DFT results

With PET-MAD-S 1.6 (machine-learned potential), we obtain for MgCd3S3Se (P4/mmm) a V/N of 20.4 A^3/atom.
Calculations on anatase-type zirconia with LDA (remark: doubtful) yield a direction-averaged hole mass m_h (harmonic mean) of 1.186 mₑ.